First-principles data

Formula; Symmetry; Case; Functional; Remark; Result
CsSrP; P4/nmm; -; PET-OMat-S+D3(BJ) (machine-learned potential); -; "lowest Γ-point phonon frequency excluding acoustic modes (imaginary reported as negative) 37.18 cm^-1; κl,avg (300 K) 1.139 W/(m K); κL perpendicular to c at 300 K 1.385 W/(m K); κph ∥ c at 300 K 0.649 W/(m K); directionally averaged lattice thermal conductivity at 300 K without isotope scattering 1.141 W/(m K)"
LaMg2Si2; I4/mmm; -; r2SCAN meta-GGA; -; ρ0 × λ (∥ c) 7.769 10⁻¹⁶ Ω m²
GaAlBAs₃; P3m1; -; DFT (PBEsol); -; heat of formation -0.07 eV atom⁻¹
GaAlP2; Cm; -; DFT-LDA; -; volume 19.9 A^3/atom
L11 PtCu; -; pressurized to 3 GPa; r2SCAN meta-GGA; -; volume 13.4 A^3/atom
Sc₅Co₄Pd; P4/mmm; -; DFT (PBEsol); without LO-TO splitting; ω_max(Γ) 315 cm^-1
Li₂TiN₂; P3̄m1; uniaxial [11̄00] strain of -1.2%; DD-RSH-CAM; -; calculated smallest valence-to-conduction band gap at the same k-point 2.985 eV
Ta2Pd; P4/nmm; -; DFT (PBEsol); -; heat of formation -0.27 eV atom⁻¹